clean TiN(100), tricarbonyl(trimethylenemethane)ruthenium adsorbed on a full inhibitor layer of diethyl sulfide (bound by Et2S → C2H5S* + C2H5*; 2.2 per nm²), 1.78 nm² cell, gas at 10 Pa / transition-state theory on optB88-vdW//r2SCAN+rVV10 (remark: not checked against measurements; with estimated vibrations) / log10 of the fractional coverage of physisorbed or chemisorbed intact molecules in equilibrium with the gas at 250 °C, not counting reactions: -5.0
dehydrated amorphous SiO2 with 1.4 free OH groups per nm² and strained, exposed Si atoms, reaction Hf(MeCp)2Me(OMe) → Hf(MeCp)2(OMe)* + Me* (opening one of the surface's Si-O bonds; Hf(MeCp)2Me(OMe) = methoxo(methyl)bis(methylcyclopentadienyl)hafnium), 1.45 nm² cell, gas at 10 Pa / transition-state theory on HSE06-D3(BJ)//r2SCAN+rVV10 (remark: r2SCAN+rVV10 missed its lab check on sticking probabilities; a higher saddle may lie on the way; one patch of a glass that a learned potential made; the slab has a lower form) / log₁₀ of the net reaction rate per surface site (s⁻¹) at 150 °C, side reactions ignored: 2.9 / log₁₀ of the net reaction rate per surface site (s⁻¹) at 250 °C, side reactions ignored: 4.0 / log₁₀ of the net reaction rate per surface site (s⁻¹) at 350 °C, side reactions ignored: 4.0 / log₁₀ of the net reaction rate per surface site (s⁻¹) at 450 °C, side reactions ignored: 3.5